HSE06@PBE run on ferroelectric NaNO2(010) surface, 5.4 Å film finished: CBM depth below vacuum = 3.19 eV
r2SCAN meta-GGA run on Fe3Co2Al(110) surface (P4/mmm, No. 123), 5.9 Å film finished: near-Fermi-level density of states (DOS, window half-width ≈ 0.2 eV) = 0.723 states/eV per atom, spin polarisation in the vicinity of the Fermi level = -41.19 %, maximum local spin moment = 3.115 μ_B
DFT (PBEsol) run on Mg4S2SeTe (Cmmm, No. 65) finished: computed largest eigenvalue gap in the neighborhood of the Fermi level = 0.988 eV, computed HOMO-LUMO energy gap ΔE_HL = 0.988 eV
PBE+D3(BJ) run on Ta2WS6 (Cm, No. 8), 2D sheet, 1 layer finished: mean nearest-neighbour (NN) spacing = 2.433 angstrom, thickness d from the bottommost to the topmost atom = 3.126 angstrom, a = 5.659 angstrom
DFT (PBE) run on PtCu3 (Pmmm), (110) surface, 8.7 Å film finished: mean nearest-neighbour (NN) spacing = 2.583 angstrom, slab thickness between the outermost nuclei = 6.534 angstrom, minimum interatomic distance = 2.547 angstrom
DFT-LDA run on CdMnTe2 (Cm, No. 8) finished: maximum local spin moment = 4.451 μ_B
RPBE run on MgPb(001) surface (C2/m, No. 12), 10.7 Å film finished: computed VBM–CBM gap = 0.00 eV
HSE06 hybrid DFT run on ordered AlP0.2As0.8(11-20) surface (R3m, No. 160), 4.0 Å film finished: CBM depth below vacuum = 3.48 eV